Computed values

triply charged cation [Ce(H2O)8]³⁺ in water, square antiprismatic, doublet by B3LYP-D4/C-PCM with no outer waters => shortest bond length from Ce to water 2.553 Å, longest bond length from Ce to water 2.587 Å